DFT results

one CH4 molecule on free-standing graphene with a six-atom hole (one ring) whose 6 rim atoms each carry one H, in its physisorption well by r2SCAN+rVV10 → maximum displacement of the membrane atoms 0.08 Å, M$_{tot}$ (spin) 0.00 Bohr magnetons